First-principles data

AgIn3P2Te2 (P-4m2) by HSE06 with spin-orbit coupling where it matters, averaged at 300 K, over all directions → ⟨mh*⟩ (HSE06) 0.33 m₀